At the r2SCAN level, Al2HfO5 [Cmcm] shows a shear modulus of elasticity of 85 GPa and a Young's modulus E of 220 GPa.
At the r2SCAN+rVV10 level, tetragonal La5SiTe4 [I4/m, No. 87] shows a shear modulus of elasticity of 31 GPa and a Young's modulus E of 79 GPa.